Crystal; Case; Method; Remark; C_Q(¹⁷O) [MHz]; η_Q
amorphous InGaZnO₄ generated with a cooling rate of 270 K/ps; "O atom (bonded to 1 In, 1 Ga and 2 Zn; to 2 In and 2 Zn without the defect; 3.49 Å from the defect) at an O vacancy (charge 0; the missing O was bonded to 1 In, 1 Ga and 2 Zn; nearest metals Ga at 1.5 Å, Zn at 1.8 Å, In at 2.3 Å, Zn at 2.6 Å and Ga at 3.4 Å)"; r2SCAN; "such values missed their lab check; a learned potential made the glass; the structure isn't a minimum in HSE06; includes a lasting rearrangement of the glass; the sign means little, as η is near 1"; 1.77; 0.95